Computed values

| Formula | Case | Method | Remark | C_Q (e²qQ/h) of ¹⁷O [MHz] |
|---|---|---|---|---|
| amorphous In-Ga-Zn oxide (In:Ga:Zn = 5:1:6) | O atom (bonded to 1 In and 2 Zn; 1.61 Å from the defect) at an O vacancy holding two H (charge +2; as one H on metal and a hydroxyl; the missing O was bonded to 2 In and 1 Ga; nearest metals Ga at 1.7 Å, In at 2.1 Å, Zn at 3.2 Å, In at 3.3 Å and Zn at 3.4 Å) | HSE06 on r2SCAN geometries | such values missed their lab check; a learned potential made the glass | 3.38 |